First-principles data

Formula; Case; Functional; Remark; Segregation energy from its most stable form, off the lattice sites beside an empty Ni site, in bulk NiSi2 (negative if bound) [eV]
Ti replacing Ni at the Σ5 (310) symmetric tilt boundary about [001] in fluorite-structured NiSi2; solute swapped for a Ni atom 2.2 Å from the plane of the boundary, one per 0.92 nm² of boundary area; r2SCAN meta-GGA; not checked against measurements; -0.20